Compound; Space group; Case; Functional; Remark; Result
HfZrO₄; Pc; fluorine–aluminum defect pair (FO–AlHf), polar orthorhombic phase, Hf and Zr in alternate (001) planes, charge +1, spin 1/2, on the O site with 2 Hf and 1 Zr at a mean 2.11 Å, about C1 symmetry, nucleus: O with 1 Al at 1.96 Å, 1 Zr at 2.43 Å and 1 Hf at 2.46 Å, with the most spin; r2SCAN on HSE06 geometries; "a lower, rearranged state exists; in a test radical the isotropic part was over 25% off the all-electron value"; "isotropic hyperfine parameter a for ¹⁷O -104 MHz; anisotropic ¹⁷O hyperfine coupling constant b (A∥ = a + 2b) -123 MHz"
amorphous In-Ga-Zn oxide (In:Ga:Zn = 5:1:3); -; "O atom (neighbours Zn at 1.92 Å (which has 4 O), In at 2.06 Å (5 O), In at 2.18 Å (5 O), In at 2.59 Å (4 O); 3.6 Å from the defect) at an O vacancy (charge 0; the missing O was bonded to 2 In, 1 Ga and 1 Zn; nearest metals In at 1.7 Å, In at 1.9 Å, Zn at 2.6 Å, Ga at 3.2 Å and Ga at 3.3 Å)"; HSE06 on r2SCAN geometries; "such values missed their lab check; a learned potential made the glass"; "electric quadrupole coupling constant C_Q of the O-17 nucleus 3.22 MHz; ηQ 0.34"
unsaturated bond on a Ga atom bonded to three N atoms, close to the interface of SiO₂ on the polar faces of GaN; -; 0.7 Å into the GaN from interface 1, the Ga face, (0001), of GaN against SiO2, total charge 0, reaction: Ga• + HCl → Ga-Cl + H; r²SCAN; "one path at one site in one model; the released atom ends up bonded, not free; an end point may not be fully relaxed; the path dips below its start; not checked against measurements"; energy of reaction (final minus initial state) 0.51 eV
the reaction CH3C(CH2)NH2* → CH3C(CH)NH2* + H* on Pt(111); -; -; harmonic transition-state theory on RPBE//rev-vdW-DF2; -; "log10(kf/s⁻¹) at 200 °C 3.6; log10(kf/s⁻¹) at 300 °C 5.3; log10(kf/s⁻¹) at 400 °C 6.5; lg(k_rev/s⁻¹) at 300 °C, site-normalised, unit coverages 6.2; reactive sticking coefficient at 300 °C (log10) -8.5"